formula & symmetry & functional & remark & result \\
\hline
TlCdScF6 & Imma & HSE06 hybrid DFT & - & computed band gap 6.18 eV \\
Np$_2$BaCsO$_7$ & No. 123 & r2SCAN meta-GGA & - & saturation magnetisation μ_0M_s 0.057 T \\
HoCuPb & P63/mmc & r2SCAN meta-GGA & - & K$_0$ 78 GPa \\
InTi$_6$Sb & No. 38 & r2SCAN meta-GGA & - & ρ × λ (worst axis) 64.1 ×10⁻¹⁶ Ω m² \\
PrIrGe2 & Immm & r2SCAN meta-GGA & - & plasma energy ħω_p 3.04 eV; root-mean-square Fermi velocity 4.35 ×10⁵ m/s; product of electrical resistivity ρ and carrier mean free path λ 25.4 ×10⁻¹⁶ Ω m²; ω$_p$,min 2.17 eV; ħω_p (max) 4.28 eV; ρλ product along the best axis 13.6 ×10⁻¹⁶ Ω m² \\
PaY$_2$K$_2$Se$_6$ & No. 12 & r2SCAN+rVV10 & - & valence-band separation E$_{v1}$ − E$_{v2}$ within the VBM spin channel 1.82 eV; energy spacing ΔE between the α- and β-spin valence-band tops 1.73 eV \\
Zn$_2$Pd$_2$MgLa & No. 164 & r2SCAN meta-GGA & - & principal component of the electric field gradient at the lanthanum site -5.23 ×10²¹ V/m²; electric field gradient asymmetry η at the lanthanum nucleus 0.00; magnitude of the La quadrupole coupling constant 26.1 MHz; highest La NQR frequency 5.59 MHz; principal component of the electric field gradient at the magnesium site 0.95 ×10²¹ V/m²; electric field gradient asymmetry η at the magnesium nucleus 0.00 \\
CuPd$_2$Co & No. 160 & r2SCAN meta-GGA & - & cell volume per atom 13.3 Å3/atom \\
In$_2$SiF$_8$ & No. 12 & r2SCAN+rVV10 & - & In 5s PDOS per atom integrated over occupied states 0.9; occupied In 5s band center relative to the valence band maximum -3.71 eV; In 5p PDOS per atom integrated over occupied states 0.7; occupied In 5p band center relative to the valence band maximum -4.03 eV; Si 3p PDOS per atom integrated over occupied states 0.6; occupied Si 3p band center relative to the valence band maximum -6.37 eV \\
V$_2$GdK$_2$RbO$_8$ & No. 164 & r2SCAN + SOC & - & spin-only magnetisation 0.34 T \\
AgAs$_2$O$_6$ & No. 12 & r2SCAN meta-GGA & - & average silver spin moment with its induced spin polarisation included 1 μ_B \\
SnPdBa$_4$ & No. 15 & r2SCAN meta-GGA & - & mean Ba Bader volume 39.9 Å3; mean Pd Bader volume 41.3 Å3; mean Sn Bader volume 64.6 Å3 \\
9R-barium ruthenate & No. 166 & r2SCAN meta-GGA & - & effective mass of electrons 6.20 m_e \\
WVP$_4$ & No. 8 & r2SCAN meta-GGA & metallic, and in good metals electrons carry most of the heat & K/G 1.35; P-wave velocity V$_P$ 6.97 km s⁻¹; v$_t$ 4.26 km s⁻¹; Debye-averaged speed of sound 4.70 km s⁻¹; Debye temperature 577 K; κ$_{min}$ 1.5 W/mK \\
Pd$_5$S$_2$ & No. 15 & r2SCAN meta-GGA & - & reflectivity for light of wavelength 450 nm 41 %; reflectivity for light of wavelength 550 nm 43 %; reflectivity for light of wavelength 633 nm 50 %; reflectivity for light of wavelength 650 nm 52 % \\
IrZr$_5$ & No. 12 & r2SCAN meta-GGA & - & Zr 4d partial density of states at the Fermi level per eV per Zr atom 1.07; Ir 5d partial density of states at the Fermi level per eV per Ir atom 0.37 \\